Simulation summary

According to PBEsol, Nb₄W₂CoAg in R3̄m has a density of states within about 0.2 eV of the Fermi level of 0.732 states/eV per atom, a spin polarisation near the Fermi level of 16.54 % and a largest spin moment on one atom of 1.053 μB.
According to r2SCAN, ordered CoGa₀.₇₅Al₀.₂₅ in R3̄m has a density of states within about 0.2 eV of the Fermi level of 0.570 states/eV per atom, a shear modulus (Hill average) of 102.1 GPa, a Young's modulus (Hill average) of 262.1 GPa, an elastic constant C11 of 361.1 GPa, an elastic constant C12 of 134.1 GPa and an elastic constant C13 of 111.4 GPa.
According to WC, MnPd2Ni6 in C2/m has a density of states within about 0.2 eV of the Fermi level of 1.280 states/eV per atom, a spin polarisation near the Fermi level of -61.18 % and a largest spin moment on one atom of 3.462 μB.
According to r2SCAN, RuFe₃Al₄ in P4/mmm (remark: doubtful: it relaxed to a cell whose proportions differ from the given one's by over 8%) has a density of states within about 0.2 eV of the Fermi level of 0.621 states/eV per atom, a spin polarisation near the Fermi level of -59.18 % and a largest spin moment on one atom of 2.173 μB.
At the rSCAN level, RuAl₅ in P3̄m1 shows a density of states within about 0.2 eV of the Fermi level of 0.416 states/eV per atom.
According to LDA, Ti3GeO in Pm-3m has a density of states within about 0.2 eV of the Fermi level of 1.680 states/eV per atom and a largest spin moment on one atom of 0.000 μB.
At the PBEsol level, Ba₂CoZnN in P4/mmm shows a density of states within about 0.2 eV of the Fermi level of 0.556 states/eV per atom, a shear modulus (Hill average) of 29.73 GPa, a Young's modulus (Hill average) of 76.63 GPa, an elastic constant C11 of 104.7 GPa, an elastic constant C12 of 22.13 GPa and an elastic constant C13 of 21.21 GPa.
At the TPSS level, CdIn₇ in Fm3̄m (remark: doubtful) shows a density of states within about 0.2 eV of the Fermi level of 0.371 states/eV per atom.